First-principles data

With RPBE on r2SCAN+rVV10 geometries, we obtain for one Pb atom on free-standing monolayer 1H-MoSe2 with two neighbouring empty Se columns (remark: the same calculation in r2SCAN+rVV10 missed its lab check) a binding energy at the most stable site, relative to the free atom (positive = bound) of 2.77 eV, a transition-state energy relative to the isolated atom, for passage through the sheet of -0.47 eV, a most favorable site energy, adatom on the perfect sheet as reference of -2.22 eV and an energy relative to an adatom on the pristine sheet at the transition state for passing through of 0.08 eV. With PBEsol, we obtain for Pd adatom at a close-packed Nb(110) step (remark: the same calculation in r2SCAN+rVV10 missed its lab check on metal adatoms) an adatom adsorption energy at the lower step edge, referenced to the isolated atom (negative if bound) of -5.488 eV. Calculations on Rh-site vanadium in RhSi [Pnma] with r²SCAN yield a partial charge on vanadium from Bader analysis of 1.02 e, a magnetic moment on the V atom of 1.73 μB, a relaxation volume of 1.7 Å^3, a minimum V-Si distance of 2.47 angstrom and a minimum V-Rh distance of 2.81 angstrom. With r2SCAN on r2SCAN+rVV10 geometries, we obtain for the reaction Sr-O + NH3 → Sr-NH2 + H-O of one molecule with one Sr-O bond in SrTiO₃ (amorphous) (at one 2.61 Å Sr–O bond chosen for a low-energy product, with the attacked Sr bonded to 8 O and the leaving O bonded to 1 Ti and 3 Sr at 87°, 104° and 159° to the bond) (remark: barely checked against measurements; a learned potential made the glass; other bonds change too; probably about 0.2 eV too low, to judge by coupled cluster on molecules; the search is unsure in glasses with a metal; the attacked bond doesn't fully break) a reaction barrier measured from the free molecule and the empty glass of 0.73 eV and a barrier height from the molecule's lowest-energy configuration adjacent to the bond of 0.26 eV. Calculations on an ordered monolayer of the carboxylic acid C13H23F3O2 (R-COOH → RCOO* + ½ H2, R = 12,12,12-trifluorododecyl) on pristine (111) facet of Al with BEEF-vdW on rev-vdW-DF2 geometries (remark: not checked against measurements; a thicker slab binds a little more weakly; a small difference, which magnifies errors) yield an incremental reaction energy per added molecule (3.63 → 4.15 nm⁻², negative if exothermic) of -1.9 eV and an incremental reaction energy per added molecule (4.15 → 4.84 nm⁻², negative if exothermic) of -1.4 eV. With HISS + transition-state theory with r2SCAN prefactors, we obtain for interstitial F in amorphous In-Ga-Zn oxide (In:Ga:Zn = 2:2:1) (mean over sites) (remark: a learned potential made the glass; not checked against measurements; a lower hop is often missed; one hop doesn't show how mobile it is) a log10(rate/s⁻¹) of the lowest-barrier F hop to a new site, q = -1, T = 100 °C of -0.1, a log10(rate/s⁻¹) of the lowest-barrier F hop to a new site, q = -1, T = 250 °C of 3.6 and a log10(rate/s⁻¹) of the lowest-barrier F hop to a new site, q = -1, T = 400 °C of 5.6. Calculations on the decomposition step of surface-bound cyclic C(CCH₃)CHCHCHCH to cyclic C(CCH₂)CHCHCHCH plus adsorbed H on Co/Si-terminated CoSi₂(110) with harmonic transition-state theory on RPBE//rev-vdW-DF2 (remark: the surface itself rearranges) yield a log10 k_f(200 °C) in s⁻¹ of 2.9, a log10 k_f(300 °C) in s⁻¹ of 4.6 and a log10 k_f(400 °C) in s⁻¹ of 5.7. With TASK, we obtain for H_i near the Si₃N₄/GaN(11̄00) interface (d = 2.2 Å from interface 2 into GaN, 1 N bond(s) for q = +1, 3 Ga bond(s) for q = -1) (remark: one site in one model; a metastable level in HSE06; its rebonding leaves an atom further out short of a bond; the defect moves or rebonds away from this site; the H stays a proton, with its electrons on the stack's own atoms; the same calculation in HSE06 missed its lab check) a (+1/0) charge transition level above the VBM of GaN of 2.92 eV and a (0/-1) charge transition level above the VBM of GaN of 2.17 eV. Calculations on the dissociation of adsorbed CH₃CHOH into adsorbed CH₃CHO and H on Pt(111) with r2SCAN+rVV10//rev-vdW-DF2 (remark: the same calculation in rev-vdW-DF2 missed its lab check) yield an energy barrier for the surface reaction from the adsorbed initial state of 0.80 eV. Calculations on AlH3(N(CH3)3) adsorbed on Al/Ni-terminated NiAl(110) precovered with 3.0 (EtCp) per nm² (1.64 nm² cell) with optB88-vdW//rev-vdW-DF2 (remark: the same calculation in rev-vdW-DF2 missed its lab check on clean surfaces; the clean surface's cell may differ in width) yield an adsorption energy penalty vs. the clean surface (positive = weaker binding) of 0.67 eV. Calculations on the band of the symmetric N-C stretch of CH3 bonded to N (mixed with the rock of CH3 bonded to N; Si-N stretch of N bonded to two C and Si; the higher in wavenumber of 2 such; one mode per cell) at the reacting site after the step Hf-O-H* + SiH(NMe2)3 → Hf-O-SiH(NMe2)2* + HNMe2 (earlier: HfCl4 binds at O-H and loses Cl as HCl, then H2O replaces the grafted group's Cl with OH, releasing HCl (three times)) on α-cristobalite SiO₂(101) with a single-silanol density of 4.9 nm⁻² (1.6 nm² supercell) with rev-vdW-DF2 (remark: not checked against measurements; the product may have lower forms) yield an absolute IR intensity A per cell (E-field perpendicular to the surface) of 25 km/mol. Calculations on the bond-breaking step CH₃OH* → CH₂OH* + hydrogen adatom on molybdenum (110) with a preadsorbed C₆H₆ density of 1.7 nm⁻² (1.75 nm² surface supercell) with harmonic transition-state theory on RPBE//rev-vdW-DF2 yield a log10 k_f(200 °C) in s⁻¹ of 4.3, a log10 k_f(300 °C) in s⁻¹ of 5.7, a log10 k_f(400 °C) in s⁻¹ of 6.6 and a base-10 logarithm of the per-site reverse rate constant in s⁻¹ at 300 °C and unit coverages of 2.9. Calculations on a C atom (in C4H10N; bonded to 2 H, N and C; one of 2 alike) of the adsorbed product of the step SiH2(NEt2)2 → SiH2(NEt2)* + NEt2* on unfunctionalized (101̄0) face of ZnO in the wurtzite structure (surface concentration Γ = 0.75 nm⁻²) with HSE06 ΔSCF on r2SCAN+rVV10 geometries (remark: its lab check passed, but had no case like this; the product may have lower forms) yield a BE(C 1s) relative to E_vac of the surface prior to adsorption (single-line experimental calibration) of 290.22 eV. Calculations on a W–H defect pair (W_Hf–Hᵢ) in monoclinic HfO₂ [P2₁/c] (charge +1, spin 1, about C1 symmetry, nucleus: Hf with 7 O at 2.04 to 2.25 Å, 3.36 Å from the atom with the most spin, the lower in isotropic coupling's size of 2 such) with HSE06 (remark: hardly checked against measurements for such a metal; the isotropic part lacks core polarization) yield a hafnium-177 hyperfine interaction tensor eigenvalue closest to zero of 6.20 MHz, a hafnium-177 hyperfine interaction tensor eigenvalue with the middle absolute value of 6.55 MHz and a ¹⁷⁷Hf HFC principal value A_ii (greatest in magnitude) of 7.18 MHz. With HSE06, we obtain for Ca on Ga's site next to Fe on Ga's site in beta-Ga2O3 [C2/m] (charge +1, spin 3/2, on the Ga site with 6 O at a mean 2.00 Å and the Ga site with 6 O at a mean 2.00 Å, about C1 symmetry, nucleus: O with 1 Fe at 1.87 Å and 2 Ga at 1.89 to 1.93 Å, 1.87 Å from the atom with the most spin) (remark: the ground state is unsure) a smallest-magnitude principal value of the ¹⁷O hyperfine tensor of 1.91 MHz, a principal component of A(¹⁷O) with the second-largest magnitude of -6.25 MHz, a ¹⁷O A-tensor eigenvalue of largest magnitude of -15.3 MHz and a core correction A_1c to the ¹⁷O Fermi-contact hyperfine coupling of 1.34 MHz. With r²SCAN, we obtain for an O atom (bonded to 1 In and 2 Ga; 3.89 Å from the defect) at an O vacancy holding one H (charge -1; as H on metal; the missing O was bonded to 1 In, 1 Ga and 1 Zn; nearest metals Ga at 1.5 Å, In at 1.9 Å, Zn at 2.4 Å, Ga at 3.4 Å and Ga at 3.6 Å) in amorphous In-Ga-Zn oxide (In:Ga:Zn = 2:1:1) (remark: not checked against measurements; a learned potential made the glass; it may ionize in a larger cell; metals trap two of the electrons, and in HSE06 such forms are almost never as stable as charge +1; without the cell's charged background, about 0.2 eV higher per unit of positive charge; with the core hole its sign may differ) an O 1s binding energy shift without final-state effects, relative to the O average in the defect-free film of 0.09 eV and an O 1s binding energy shift in the initial-state approximation, relative to the same atom without the defect of 0.03 eV. With PBE0-D3(BJ)//ωB97X-D3(BJ), we obtain for the gas-phase dissociative ionization e⁻ + SiMe3(hfac) → SiMe2(hfac)⁺ + CH3 + 2 e⁻ (hfac: hexafluoroacetylacetonato) (remark: not checked against measurements) a 0 K thermochemical limit for the reaction of 8.47 eV. Calculations on the aqueous conversion of [Hf(C4H2O4)(OH)2(H2O)5] (dodecahedral, singlet, ligand bound by 1 carboxyl O) to [Hf(C4H2O4)(OH)2(H2O)3] (capped trigonal prismatic, singlet, ligand bound by 2 carboxyl O) (balanced by liquid water; ligand, in any protonation state: maleate) with r2SCAN-D4/SMD//B3LYP-D4 with no outer waters (remark: not checked against measurements) yield a standard-state Gibbs free energy change (25 °C) of -4.8 kJ/mol. With r2SCAN + transition-state theory with a kT/h prefactor, we obtain for a Si dangling bond (backed by two Si and one Ge, a centre of the Pb family) near the interface of SiO₂ on strained Si₀.₅Ge₀.₅(001), lattice-matched in-plane to Si (0.9 Å into the Si0.5Ge0.5 from interface 1, total charge 0, reaction: Si-Cl + H2O → Si-OH + HCl) (remark: one path at one site in one model; not checked against measurements) a log10(k_f/s⁻¹) with zero-point energy correction at 125 °C of 4.8, a log10(k_f/s⁻¹) with zero-point energy correction at 400 °C of 8.4, a log10 of the ZPE-corrected reverse rate constant in s⁻¹ at 125 °C of 9.2 and a log10 of the ZPE-corrected reverse rate constant in s⁻¹ at 400 °C of 11.0. With LAK on r2SCAN geometries, we obtain for an In atom (bonded to 5 O; 3.57 Å from the defect) at an O vacancy holding one H (charge +1; as H on metal; the missing O was bonded to 1 In and 2 Ga; nearest metals Ga at 1.9 Å, In at 2.3 Å, Ga at 2.8 Å, In at 3.5 Å and In at 3.6 Å) in amorphous indium gallium oxide with an atomic In:Ga ratio of 1:1 (remark: such values missed their lab check, which had only other elements; a learned potential made the glass) a quadrupole coupling constant C_Q of ¹¹⁵In of 414 MHz. With LAK on r2SCAN geometries, we obtain for a Zn atom (bonded to 3 O; to 4 O without the defect; 3.83 Å from the defect) at an O vacancy holding one H (charge -1; as H on metal; the missing O was bonded to 4 In; nearest metals In at 1.7 Å, In at 1.8 Å, In at 2.2 Å, In at 2.4 Å and Zn at 3.2 Å) in a-In–Ga–Zn–O with cation ratio In:Ga:Zn = 5:1:3 (remark: such values missed their lab check; a learned potential made the glass; it may ionize in a larger cell; metals trap two of the electrons, and in HSE06 such forms are almost never as stable as charge +1) a ⁶⁷Zn quadrupole coupling C_Q (eQV_zz/h) of 46.6 MHz. With r2SCAN+rVV10, we obtain for 2H-WSe₂:Sb (P63/mmc, 6.25% Se-site substitution, [Sb] = 2.0×10²¹ cm⁻³) (layered bulk crystal, periodically repeated neutral dopants, lattice parameters fixed at the undoped r2SCAN+rVV10 values) (remark: not checked against measurements; rough, as the carriers share unlike valleys) an average relative change in lattice parameter for an unconstrained cell of 0.466 %, a relative change in lattice parameter c on relaxing the cell of 0.858 %, an eigenstrain perpendicular to the c axis of 0.269 %, a solute lattice expansion coefficient (linear strain per solute number density) of 2.31 Å^3 and a calculated bandgap shift caused solely by the dopants' lattice strain of 0.038 eV. With rev-vdW-DF2//r2SCAN+rVV10, we obtain for the etch step *Al + *NH2 + HCl(g) → *Al-Cl + NH3(g) (HCl turning NH2 into NH3; once the site has reacted with 1 HCl) on AlN(101̄0) with each topmost Al capped by one NH₂ and each topmost N by one H (0.93 nm² supercell) (remark: not checked against measurements; includes the relief of any strain from the step before; no saddle was found) a ΔE‡ relative to the adsorbed reactants of 2.91 eV. Calculations on SiCl₃CH₂CH₃ + Zn(C₂H₅)₂ → SiCl₂(CH₂CH₃)₂ + Zn(C₂H₅)Cl (gas-phase ligand exchange) with ωB97X-D3(BJ) yield an activation entropy at 298 K and 1 bar relative to the separated reactants on the singlet surface of -204.9 J/(mol K) and a zero-point vibrational energy contribution to the enthalpy of activation from separated reactants along the singlet path of 5.1 kJ/mol.